FePb$_2$TaO$_6$ [No. 51] was studied in PBEsol+U (remark: not the ground state; doubtful: it includes the strain energy of another functional's geometry), where its energy difference ΔE with respect to the C2/m ordered configuration equals 23.61 meV atom⁻¹. PtSSe [No. 2] (P$\bar{1}$ atomic arrangement with 54% mixed pairs) was studied in PET-OMAD-S (machine-learned potential) (remark: doubtful: it includes the strain energy of another functional's geometry), where its energy difference ΔE with respect to the C2/m ordered configuration equals 1.865 meV atom⁻¹.